Simulation summary

an extra Au atom in amorphous Si3N4 (charge 0, mean over cells' lowest sites) was studied in HSE06 on r²SCAN geometries (remark: not checked against measurements; a learned potential made the glass; the guest binds to a flaw of the glass in some cells), where its solution energy (against a free Au atom) equals -0.37 eV.

Within r²SCAN, an W atom dissolved interstitially in amorphous Zr<sub>2</sub>Al<sub>2</sub>O<sub>7</sub> (in charge state +2, E<sub>F</sub> = (E<sub>VBM</sub> + E<sub>CBM</sub>)/2, averaged over the most favourable site per cell) (remark: not checked against measurements; a learned potential made the glass) is found to have a solution energy (against bulk W) of 2.52 eV and a solution energy (against a free W atom) of -5.40 eV.

Within RPBE on r²SCAN geometries, substitutional Mo on the Ni site (Mo<sub>Ni</sub>) in trigonal Al<sub>3</sub>Ni<sub>2</sub> [P-3m1, no. 164] (chemical-potential range limited by precipitation of the pure elements or by vacancies forming spontaneously, without other compounds as competing phases) (remark: not checked against measurements) is found to have a solution energy (Ni-rich, Mo from bulk Mo) of 2.94 eV and a solution energy (Al-rich, Mo from bulk Mo) of 1.45 eV.

Within optB86b-vdW on r²SCAN geometries, a Cr interstitial defect (Cr<sub>i</sub>) in cubic titanium nitride [Fm-3m, no. 225] (remark: not checked against measurements) is found to have a solution energy (against bulk Cr) of 7.39 eV.

an extra Sn atom in amorphous SiOCN with 11% H (charge +1, Fermi level at mid-gap, mean over cells' lowest sites) was studied in PBEsol on r²SCAN geometries (remark: not checked against measurements; the glass is a bond-switching model), where its solution energy (against bulk Sn) equals 2.43 eV and its solution energy (against a free Sn atom) equals -1.14 eV.

Within r²SCAN+rVV10 on rescaled r²SCAN geometries, Br bound to the Al vacancy in cubic scandium trialuminide [Pm-3m, no. 221] (4 Sc and 8 Al around the Br atom, energy to form the vacancy counted, Br<sub>2</sub> gas as the Br source, removed Al placed in a pure Al reservoir) (remark: not checked against measurements) is found to have a solution energy (without zero-point energy) of 1.90 eV and a solution energy (with zero-point energy from r2SCAN) of 1.91 eV.

Interstitial Cl in V2AlC [P63/mmc] (most stable site, Cl next to 3 Al and 2 V, Cl taken from Cl2 gas) was studied in PBEsol on rescaled r²SCAN geometries (remark: not checked against measurements), where its solution energy (without zero-point energy) equals 2.98 eV and its solution energy (with zero-point energy from r2SCAN) equals 3.03 eV.

an Y atom dissolved interstitially in amorphous Ru<sub>80</sub>P<sub>20</sub> (geometry-optimized from the largest cavities, site average) was studied in r²SCAN (remark: not checked against measurements; a learned potential made the glass), where its solution energy (against bulk Y) equals -0.41 eV.

A Li interstitial defect (Li<sub>i</sub>) in trigonal divanadium nitride [P-31m, no. 162] was studied in RPBE on r²SCAN geometries (remark: not checked against measurements), where its solution energy (against bulk Li) equals 3.79 eV.

Within r²SCAN, F trapped at a vacancy in Nb [Im-3m] (F next to 5 Nb, including the vacancy's formation, F taken from F2 gas) (remark: not checked against measurements) is found to have a solution energy (without zero-point energy) of -1.12 eV and a solution energy (with zero-point energy) of -1.11 eV.

Within optB86b-vdW on r²SCAN geometries, substitutional Be on the Pt site (Be<sub>Pt</sub>) in cubic platinum dialuminide [Fm-3m, no. 225] (chemical-potential range limited by precipitation of the pure elements or by vacancies forming spontaneously, without other compounds as competing phases) (remark: not checked against measurements) is found to have a solution energy (Pt-rich, Be from bulk Be) of 2.66 eV and a solution energy (Al-rich, Be from bulk Be) of 0.01 eV.

Within DD-PBE0 on r²SCAN geometries, an extra Rh atom in H-free amorphous silicon oxycarbide with 9% C (charge state 0, ground-state site in each structural model, averaged over models) (remark: not checked against measurements; the glass is a bond-switching model; this method may prefer other sites) is found to have a solution energy (against a free Rh atom) of -1.60 eV.

Within optB86b-vdW on r²SCAN geometries, Zn on C's site in HfC [Fm-3m] (remark: not checked against measurements) is found to have a solution energy (against bulk Zn and diamond) of 3.69 eV.

Hf on W's site in W2C [P-31m] was studied in r²SCAN (remark: not checked against measurements), where its solution energy (against bulk Hf and bulk W) equals -1.56 eV.

A C interstitial defect (C<sub>i</sub>) in tetragonal ruthenium dioxide [P4<sub>2</sub>/mnm, no. 136] (energetically preferred site, surrounded by 4 O, C chemical potential set by diamond) was studied in r²SCAN (remark: not checked against measurements; run without spin, though r2SCAN would give the crystal moments), where its solution energy (without zero-point energy) equals 2.56 eV.

an extra Ti atom in hydrogenated amorphous silicon carbonitride (SiCN:H) with 39% H (charge 0, mean over cells' lowest sites) was studied in r²SCAN (remark: not checked against measurements; the glass is a bond-switching model), where its solution energy (against bulk Ti) equals 0.50 eV and its solution energy (against a free Ti atom) equals -4.14 eV.

Within PBEsol on r²SCAN geometries, Cr on Ru's site in RuSi [Pm-3m] (remark: not checked against measurements; may not be converged with the cell's size) is found to have a solution energy (against bulk Cr and bulk Ru) of 0.77 eV.

Ti on Hf's site in HfB2 [P6/mmm] (rich limits set by the pure elements or spontaneous vacancies, ignoring other compounds) was studied in PBEsol on r²SCAN geometries (remark: not checked against measurements; may not be converged with the cell's size), where its solution energy (Hf-rich, Ti from bulk Ti) equals 0.13 eV and its solution energy (B-rich, Ti from bulk Ti) equals -3.11 eV.

One CO2 molecule in borosilicate glass with four B to 15 Si (modelled as Si30B8O72) (at one cell's lowest site, centred 2.67 Å from the nearest atom of the undisturbed glass, closest contact O to B 2.75 Å) was studied in PBE0-D3(BJ) on r²SCAN+rVV10 geometries (remark: not checked against measurements; the glass is a bond-switching model; a lower site may be missing), where its solution energy (from the free gas, negative if bound) equals -0.36 eV.

Substitutional In on the N site (In<sub>N</sub>) in tetragonal N<sub>5</sub>Ta<sub>4</sub> [I4/m, no. 87] (most favorable crystallographically distinct site, rich conditions limited only by the pure elements or spontaneous vacancies, no other intermetallics or compounds included) was studied in RPBE on r²SCAN geometries (remark: not checked against measurements), where its solution energy (Ta-rich, In from bulk In) equals 4.22 eV and its solution energy (N-rich, In from bulk In) equals 5.64 eV.

One Ar atom in a-GeSe (min.-energy site, 1 cell, d(center–nearest atom) = 2.74 Å in pristine glass, min. contact d(Ar···Se) = 3.34 Å) was studied in PBE0-D3(BJ) on r²SCAN+rVV10 geometries (remark: not checked against measurements; a learned potential made the glass), where its solution energy (from the free gas, negative if bound) equals 0.19 eV.

Within PBEsol on r²SCAN geometries, an Ni atom dissolved interstitially in amorphous TiSi<sub>2</sub>O<sub>6</sub> (in charge state +3, E<sub>F</sub> = (E<sub>VBM</sub> + E<sub>CBM</sub>)/2, averaged over the most favourable site per cell) (remark: not checked against measurements; a learned potential made the glass; the glass settled further in some cells; charge or spin leaves the guest in some cells; an electronic state is unsure) is found to have a solution energy (against bulk Ni) of 3.77 eV and a solution energy (against a free Ni atom) of -1.69 eV.

Substitutional Cd on the Ti site (Cd<sub>Ti</sub>) in hexagonal AlNTi<sub>2</sub> [P6<sub>3</sub>/mmc, no. 194] was studied in PBEsol on r²SCAN geometries (remark: not checked against measurements), where its solution energy (against bulk Cd and bulk Ti) equals 3.61 eV.

Within r²SCAN+rVV10, one NO molecule in porous OSG low-k dielectric (SiCOH) with Si:CH3 = 3:2 (represented by Si<sub>27</sub>C<sub>18</sub>O<sub>45</sub>H<sub>54</sub>) (min.-energy site, 1 cell, d(center–nearest atom) = 2.82 Å in pristine glass, min. contact d(N···H) = 2.67 Å) (remark: not checked against measurements; the glass is a bond-switching model; the search can miss sites where the gas takes an electron or reacts) is found to have a solution energy (from the free gas, negative if bound) of -0.25 eV and a zero-point correction to the solution energy of 0.02 eV.